Calculated properties

1. oxygen-vacancy–hydrogen complex near the interface of an amorphous HfO₂ film on amorphous In₃GaZn₂O₈, within non-crystalline HfO₂, 0.1 Å from interface no. 1: r2SCAN (remark: one site in one model; the defect moves or rebonds away from this site; a lower structure may be missing; the passivant doesn't stay bonded at the defect; binding against interstitial H probably comes from the glass's unlike sites, not an attraction; includes a wider rearrangement of the stack; not checked against measurements) E_B, positive when bound, relative to interstitial H 5.6 Å deep in amorphous HfO₂, E_F at the centre of the amorphous In₃GaZn₂O₈ gap 0.57 eV